{"compound": "Zn7MgSe8", "space_group": "F-43m", "system": "substitutional Ge impurity at the Zn site, chemically ordered alloy, 4b position with a first shell of 4 Se at a mean radius of 2.47 Å, each μ fixed at its elemental-phase value", "method": "DFT-HSE06", "remark": "not checked against measurements", "formation energy with Fermi level in mid gap [eV]": 2.40, "most stable charge with Fermi level in mid gap [e]": 1, "formation energy with Fermi level at valence band top (charge +2) [eV]": 0.07, "formation energy with Fermi level at valence band top (charge +1) [eV]": 1.16, "formation energy with Fermi level at valence band top (charge 0) [eV]": 2.49}